DFT results

Crystal; Symmetry; Case; Functional; Remark; Result; expt.
cubic ZrRuIrAl; F-43m, no. 216; Co-on-Ru substitution, 1 in 8; LDA; -; computed occupied-unoccupied gap 0.000 eV; -
monoclinic In3Ga3STe5; Cm, no. 8; ultrathin sheet, 2 layers; LDA; doubtful; CBM depth below vacuum 4.29 eV; -
tetragonal HfSn2SiO8; I-4m2, no. 119; neutral Hf vacancy defect, 48-atom cell; r2SCAN; -; "avg. 1NN radial relaxation around the defect (+ outward, − inward) -0.137 Å; largest displacement of a host atom 0.385 Å"; -
orthorhombic BaAgSi; Immm, no. 71; (100) slab, 8.9 Å film; BLYP; -; WF 2.36 eV; -
monoclinic ordered Al0.625Ga0.375As0.75Sb0.25; Cm, no. 8; -; r2SCAN; -; "directional harmonic mean hole mass ⟨1/m_h*⟩⁻¹ 0.234 m0; ΔH_mix relative to Ga4As3Sb (Pm) and Al4As3Sb (Pm) 7.864 meV/atom"; -
tetragonal BaZnSe2; P42/m, no. 84; -; LDA; -; directional harmonic mean hole mass ⟨1/m_h*⟩⁻¹ 0.603 m0; -
B1 lead monoselenide; -; -; PBEsol; -; "threshold energy for strong absorption (10 per micrometer) 1.183 eV; reflectivity R(λ = 589 nm) 58.19 %; refractive index at a wavelength of 589 nm 5.834; extinction coefficient at 589 nm 3.018; refractive index at a wavelength of 193 nm 1.072; extinction coefficient at 193 nm 1.338"; refractive index 4.6 (at 3000 nm)
monoclinic Rb2AgCl7; C2/m, no. 12; neutral Rb vacancy defect, 40-atom cell, from the pure elements; PET-OMat-S (machine-learned potential); -; E_form 4.83 eV; -
HgCrF6; R-3; neutral Ar interstitial, 32-atom cell; r2SCAN; -; "total magnetic moment per cell 8 μ_B; maximum site-projected spin moment 1.702 μ_B"; -
tetragonal Cu2MnSiSe4; I-42m, no. 121; neutral Li interstitial, 32-atom cell; r2SCAN; -; largest displacement of a host atom 0.100 Å; -
monoclinic LaO2; C2/m, no. 12; P-on-O substitution (5-fold site), 1 in 36; PBEsol; -; "total magnetic moment per cell 1 μ_B; maximum site-projected spin moment 0.141 μ_B"; -
orthorhombic BiGa2AlN4; Ama2, no. 40; -; HSE06; -; atomic volume 13.0 Å^3/atom; -
trigonal ordered TaWS3.5Te0.5; P3m1, no. 156; Nb-on-W substitution (next to 3 S and 3 Te), 1 in 8; r2SCAN+D3(BJ); -; "cell parameter a 3.300 Å; cell length c 25.01 Å; average distance from the impurity site to the 6 nearest atoms 2.589 Å; atomic volume change ΔΩ/Ω_0 0.580 %"; -
tetragonal KNaGdTaO5; P4/nmm, no. 129; (100) slab, 5.6 Å film; HISS; -; net magnetic moment μ 0.78 μ_B/atom; -
monoclinic Nb2WS5Se; Cm, no. 8; -; HSE06+D3(BJ); -; computed E_g 0.00 eV; -
monoclinic Cu2ZrSSeTe; C2/m, no. 12; -; HSE06; -; ΔH_f -0.90 eV atom⁻¹; -
Cu2Ga2Te3S; C2; -; PBEsol; -; "median of the energy distribution of optical transitions 3.117 eV; ΔH_mix relative to CuGaTe2 (I-42d) and CuGaS2 (I-42d) 25.83 meV/atom"; -
monoclinic Y3Sc2; C2/c, no. 15; (001) slab, 4.1 Å film; r2SCAN; -; surface energy γ 1.24 J m-2; -
OsTlO3; R-3; (10-11) surface, 9.0 Å film; r2SCAN; -; ionisation energy 3.89 eV; -
monoclinic Ga5P3Se3; Pm, no. 6; As-on-Se substitution (2-fold site), 1 in 9; HSE06; -; substitutional energy 1.75 eV; -
rhombohedral LiNbO2 (lithium niobite); R3m, no. 160; Ti-on-Nb substitution, 1 in 13; r2SCAN; -; "cell parameter a 2.896 Å; cell length c 15.84 Å; average distance from the impurity site to the 6 nearest atoms 2.098 Å; atomic volume change ΔΩ/Ω_0 -0.375 %"; -
orthorhombic Ta2Nb3VGe4; Amm2, no. 38; -; r2SCAN; -; average distance between V and its 6 nearest neighbours 2.605 Å; -
tetragonal Nb4O5; P42/nmc, no. 137; As-on-O substitution (site 2 of 2), 1 in 20; r2SCAN; -; substitutional energy 7.24 eV; -
MgZnTe2; Pmn21; -; PET-OMAD-S+D3(BJ) (machine-learned potential); -; atomic volume 29.4 Å^3/atom; -
tetragonal Hg2SiTe4; I-42m, no. 121; -; PBEsol; without LO-TO splitting; maximum zone-center phonon frequency (no LO-TO splitting) 353 cm-1; -
trigonal NaBa3Ru2O9; P-3m1, no. 164; neutral antisite Na on the Ba sublattice (site 1 of 2), 30-atom cell; rMS-RPBEl; -; N(E) within ~0.4 eV of E_F 0.601 states/eV per atom; -
tetragonal RhCo8; I4/mmm, no. 139; (100) slab, 14.9 Å film; PBEsol; -; net magnetic moment μ 1.57 μ_B/atom; -
trigonal Nb3VN4; P3m1, no. 156; (11-20) slab, 4.7 Å film; r2SCAN+SOC; -; ionisation energy 3.47 eV; -
K2NbCl6; P-3m1; -; r2SCAN+D3(BJ); -; N(E) within ~0.4 eV of E_F 0.744 states/eV per atom; -
tetragonal BeAg2SnS4; I-4, no. 82; vanadium-on-Sn substitution, 1 in 4; DD-RSH-CAM; -; "computed occupied-unoccupied gap 1.873 eV; total magnetic moment per cell 1 μ_B; maximum site-projected spin moment 1.162 μ_B"; -
MgZrNi2Bi2; I-42d; (110) surface, 10.9 Å film; HSE06; -; computed smallest valence-to-conduction band gap at the same k-point 0.204 eV; -
Hf4PdCu; P4/mmm; neutral Pd vacancy, 54-atom cell; LDA; -; N(E) within ~0.4 eV of E_F 0.656 states/eV per atom; -